r²SCAN run on Co7Cr3Ga6 in R-3m finished: density = 8.73 g/cm^3, energy above the lowest-energy combination of other phases = 49 meV/atom, crystal binding energy relative to isolated atoms = 3.88 eV atom⁻¹, electronic density of states at the Fermi level N(EF) = 0.48 per eV per atom